compound, symmetry, theory, volume per atom [A^3/atom]
trigonal Rb3Lu(PO4)2, "P-3, trigonal", r2SCAN meta-GGA, 16
tetragonal Li-Hg-Bi compound Li5Hg2Bi5, "I4mm, tetragonal", r2SCAN+rVV10, 24